First-principles data

According to PBEsol+U, the lithium cobalt oxide LiCo2O3 in #12 has a strongest infrared line of 488 cm⁻¹, a strength of the strongest infrared line of 853 km/mol per formula unit, a strength per volume of all the infrared lines of 68.93 km/mol per Å³, a share of the strongest infrared line in the strength of all of 24 % and a highest vibration at Γ, without the longitudinal shift of 569 cm⁻¹. According to r2SCAN, kesterite Cu2ZnGeS4 has a strongest infrared line of 359 cm⁻¹, a strength of the strongest infrared line of 485 km/mol per formula unit, a strength per volume of all the infrared lines of 11.50 km/mol per Å³, a share of the strongest infrared line in the strength of all of 28 % and a highest vibration at Γ, without the longitudinal shift of 367 cm⁻¹. At the r²SCAN+rVV10 level, the potassium palladium sulfide KPdS2 in #12 shows a strongest infrared line of 316 cm⁻¹, a strength of the strongest infrared line of 276 km/mol per formula unit, a strength per volume of all the infrared lines of 5.74 km/mol per Å³, a share of the strongest infrared line in the strength of all of 53 % and a highest vibration at Γ, without the longitudinal shift of 410 cm⁻¹. According to r2SCAN, TaBO4 in I41/amd has a strongest infrared line of 829 cm⁻¹, a strength of the strongest infrared line of 3196 km/mol per formula unit, a strength per volume of all the infrared lines of 150.48 km/mol per Å³ and a highest vibration at Γ, without the longitudinal shift of 1003 cm⁻¹.